DFT results

Calculations on In2GaSb2Bi [Imm2] with PET-OMat-S (machine-learned potential) yield a volume of 35.6 Å³ per atom.

Calculations on GaAl2PAs2 [I-4m2] with PBE yield a transverse speed of sound in a polycrystal of 3.385 km/s and an elastic Debye temperature of 395.2 K.

Calculations on PbSnSTe [Pmmn] (+2.4% uniaxial strain along [001]) with r²SCAN yield a volume of 29.9 Å³ per atom.

Calculations on FePtNi [P3m1] (-1% biaxial strain in the (0001) plane) with LDA yield a magnetic moment of 1.20 μB per atom.

With LDA, we obtain for Sn2Si5Ge7 [Imm2] (Imm2 order with 43% unlike pairs) (remark: doubtful: it includes the strain energy of another functional's geometry) a formation energy of 0.05 eV per atom.

Calculations on RbAlH4 [I-4m2] with PBEsol yield a bulk modulus of 11 GPa.

With LDA, we obtain for YCuS2O8 [Amm2] an electron effective mass of 0.56 electron masses.

With PBEsol, we obtain for Sr2HfTiO6 [P4/mmm] a volume of 12.9 Å³ per atom.